Calculated properties

[HSE06 on r2SCAN geometries] P4̅m2 InAlP2 with S at 6.8×10²⁰ cm⁻³ on 3.12% of P sites, ordered alloy, periodically repeated neutral dopants, lattice constants fixed at the undoped r2SCAN values, no SOC (remark: not checked against measurements): v_doped/v_undoped (band velocity at the Fermi surface, supercell folding corrected) = 1.02, unfolded spectral weight at the Fermi level = 82 %, relative S weight in the band's Fermi-surface states = 4.4 %, projected weight of the undoped band on the atom to be replaced, at the Fermi surface = 1.2 %
[harmonic transition-state theory on rev-vdW-DF2] the reaction Mo((CH3)3CN)(N(CH3)2)2* → Mo((CH3)3CN)(N(CH3)2)* + N(CH3)2* on Mo/Si-terminated tetragonal MoSi2(110) (remark: this method missed its lab check on barriers): log10 k_fwd (s⁻¹) at 200 °C = 7.1, log10 k_fwd (s⁻¹) at 300 °C = 8.2, log10 k_fwd (s⁻¹) at 400 °C = 9.0, log10 of the reverse rate constant in s⁻¹ at 300 °C, per site at unit coverages = 5.5
[RPBE] defect-free fcc Cu, uniaxial tensile strain perpendicular to (114) at 0 K, no Poisson contraction or shear, minimal cell precluding slip, positive in tension: normal stress under 0% tensile strain = 0.0 GPa, normal stress under 3% tensile strain = 4.4 GPa, normal stress under 6% tensile strain = 7.9 GPa, normal stress under 9% tensile strain = 10.8 GPa, normal stress under 12% tensile strain = 13.1 GPa, normal stress under 15% tensile strain = 14.9 GPa
[ωB97M-V//r2SCAN+rVV10] bare InP(110) surface, reaction InMe3 → InMe2* + Me* (dissociative adsorption), periodic surface cell, 1.47 nm² (remark: not checked against measurements): E_ads of the unreacted molecule (negative = bound) = -1.35 eV, reaction energy ΔE, separated reactants → product = -1.55 eV, energy of reaction from isolated reactants to product, at the best site identified = -1.64 eV
[DFT (PBEsol)] α-quartz SiO2(0001), bare and siloxane-reconstructed, band of the C-H stretch of CH3 bonded to N (one mode per cell) at the reacting site after the step SiMe3(NMe2) → SiMe3* + NMe2*, supercell cross-section 1.4 nm² (remark: the product may have lower forms): mean bond length ⟨r⟩ of the stretching bonds = 1.097 Å
[r2SCAN on HSE06 geometries] ordered Hf0.5Zr0.5O2 (Pc, No. 7), point defect Ta_Hf, polar orthorhombic phase, Hf and Zr in alternate (001) planes, charge -1, spin 1, about C1 symmetry, nucleus: Ta with 7 O at 2.11 to 2.30 Å, part of the defect and with the most spin: Voronoi spin population of the atom = 1.192 electrons
[ωB97X-D3(BJ)] gaseous W(CH3)4(NH2)2: total dipole moment = 1.79 D
[HSE06 hybrid DFT] silicon vacancy (V_Si) in the vicinity of the Si(001)-Si4O5N2 interface, 3.3 Å from interface 2 into the Si, bonded to 4 Si atoms (remark: one site in one model; a metastable level; includes a wider rearrangement of the stack; the carrier is trapped on other atoms nearby; its rebonding leaves an atom further out short of a bond; not converged with the cell's size; a broken-symmetry spin state; this method missed its lab check): E(0/-1) − E_V, with E_V of Si = 1.13 eV, E_CBM(Si) − ε(0/-1) = -0.01 eV, (0/-1) charge transition level above the VBM of amorphous Si4O5N2 = 3.34 eV, CTL (0/-1) depth below the a-Si4O5N2 CBM = 2.67 eV, E(-1/-2) − E_V, with E_V of Si = 1.11 eV, E_CBM(Si) − ε(-1/-2) = 0.01 eV
[r2SCAN meta-GGA] amorphous gallium zinc oxide with an atomic Ga:Zn ratio of 1:2, O atom (bonded to 4 Zn; 2.68 Å from the defect) at interstitial H (charge +1; as a hydroxyl; nearest metals Zn at 2.3 Å, Zn at 2.5 Å, Ga at 2.6 Å, Zn at 2.8 Å and Zn at 2.9 Å) (remark: not checked against measurements; a learned potential made the glass; without the cell's charged background, about 0.2 eV higher per unit of positive charge; with the core hole its sign may differ): initial-state O 1s core-level binding energy shift relative to the O average in the defect-free film = -0.45 eV, O 1s binding energy shift in the initial-state approximation, relative to the same atom without the defect = 0.25 eV
[r2SCAN meta-GGA] zinc-blende GaP, N_P–S_P center, charge +1, Cs symmetry, local vibrational mode: the 2nd highest of 3: ω_harm = 477 1/cm, vibrational wavenumber in the harmonic approximation using a cell with 64 sites and a single k point = 485 1/cm, ν̃_harm (¹⁴N → ¹⁵N at the defect's N) = 463 1/cm
[r2SCAN on HSE06 geometries] sinoite (Si2N2O), point defect Bi_Si, charge -2, spin 1/2, about C1 symmetry, nucleus: N with 2 Si at 1.64 Å, 2.65 Å from the atom with the most spin (remark: this charge is never the stable one; the sign means little, as η is near 1): C_Q(¹⁴N) = -1.09 MHz
[r2SCAN+rVV10] CH3COOH/NiO(100) (clean surface), adsorbed without dissociation, 0.73/nm² (remark: no Hubbard U; at best metastable, as a reacted form is lower in r2SCAN+rVV10): shortest bond from adsorbate O to surface Ni = 2.02 Å, shortest hydrogen-to-acceptor distance, O-H···O, with the H from the adsorbate = 1.38 Å, largest change in O-H bond length on adsorption = 0.114 Å, largest change in C-O bond length on adsorption = -0.055 Å, largest change in C–C bond distance upon adsorption = -0.001 Å
[rev-vdW-DF2] chd adsorbed on Rh(111) precovered with 9.9 F per nm², 1.01 nm² cell, chd: 1,3-cyclohexadiene: Bader net charge Q_ads = 0.64 e, ΔΦ (after minus before adsorption) = -1.36 eV, highest harmonic vibrational frequency of the adsorbate = 3100 1/cm
[CCSD(T)//ωB97X-D3(BJ)] the gas-phase dissociative ionization e⁻ + CoCl2(NCMe) → CoCl(NCMe)⁺ + Cl + 2 e⁻, NCMe: acetonitrile (remark: not checked against measurements): 0 K thermochemical threshold energy = 10.64 eV
[rev-vdW-DF2] solid Ti2(C8H13O3)2(OiPr)6 (C8H13O3 has SMILES CC([O-])=CC(=O)OC(C)(C)C), molecular crystal, space group P-1, Z = 2 in the primitive cell, hypothetical structure based on the Zr analogue: average length of the Ti–O bonds = 1.982 Å, average bridged Ti–Ti distance = 3.254 Å, intermolecular d_min(C···H) = 2.62 Å, intermolecular d_min(O···H) = 2.45 Å, shortest intermolecular H···H distance = 2.19 Å
[HISS] O dangling bond (backed by two Hf) with Cl in place of the O near the interface of amorphous HfO2 on monolayer MoS2, 1.4 angstroms inside the HfO2 (amorphous) from interface 2 (remark: one site in one model; not checked against measurements): passivation reaction energy (negative if exothermic) exchanging atoms with Cl2 molecules and O2 molecules (Fermi level at mid-gap of monolayer MoS2) = -0.52 eV